First-principles data

rock-salt InN [Fm-3m] | PBE+rVV10L | incompressibility 166 GPa [experimental value: bulk modulus = 163 GPa (rock-salt, high-pressure phase, zero-pressure value, energy-dispersive XRD)]
Ag2PbTe3 (silver lead telluride) [Cc, #9] | MACE-MPA-0 (machine-learned potential) | incompressibility 35 GPa
InPd2BiSb2 (indium palladium bismuth antimonide) [R3m, #160] | PET-OMat-S (machine-learned potential) | incompressibility 78 GPa
CoAgRu2 intermetallic [P6/mmm, #191] | MACE-MPA-0 (machine-learned potential) | incompressibility 131 GPa
MnHI [P63/mmc, #194] | SevenNet-0 (machine-learned potential) | incompressibility 24 GPa
Ni2AuSn intermetallic [P42/mmc, #131] | MACE-MPA-0 (machine-learned potential) | incompressibility 143 GPa
ordered Ta0.5Nb0.5N [P-6, #174] | PET-MAD-S 1.6 (machine-learned potential) | incompressibility 266 GPa
CaAu2ZrSn2 intermetallic [R3m, #160] | SevenNet-l3i5 (machine-learned potential) | incompressibility 67 GPa
LaYTa2O8 (lanthanum yttrium tantalum oxide) [C2, #5] | DFT (r2SCAN) | incompressibility 150 GPa
InGaAl4N6 (indium gallium aluminum nitride) [Cm, #8] | SevenNet-l3i5 (machine-learned potential) | incompressibility 177 GPa
Lu2AsBi [R-3m] | PBE+D3 | incompressibility 68 GPa
GaAlSe3 (gallium aluminum selenide) [R-3c, #167] | MACE-MPA-0 (machine-learned potential) | incompressibility 50 GPa